{"formula": "SiO2 film on the GaN(1-100) substrate", "case": "N vacancy with added 2 H (charge +1; 0.3 Å into the amorphous SiO2 from the interface; nearest its centre are H at 1.5 Å, O at 1.5 Å and H at 2.1 Å) in a stack", "xc": "PBEsol on HSE06 geometries", "remark": "atoms' shifts narrowly missed their lab check; one small model of the interface; atoms move off their sites; a lower structure may be missing", "initial-state Ga 2p binding-energy shift caused by the defect (one atom 2.8 Å from the defect's centre, the higher in value of 2 sorts there) [eV]": 0.56, "initial-state O 1s binding-energy shift caused by the defect (one atom 3.0 Å from the defect's centre) [eV]": 0.63, "initial-state N 1s binding-energy shift caused by the defect (one atom 3.1 Å from the defect's centre, the lower in value of 2 sorts there) [eV]": 0.45, "initial-state N 1s binding-energy shift caused by the defect (one atom 3.1 Å from the defect's centre, the higher in value of 2 sorts there) [eV]": 1.20, "initial-state Si 2p binding-energy shift caused by the defect (one atom 3.2 Å from the defect's centre) [eV]": 0.62, "initial-state N 1s binding-energy shift caused by the defect (one atom 3.4 Å from the defect's centre) [eV]": 0.27}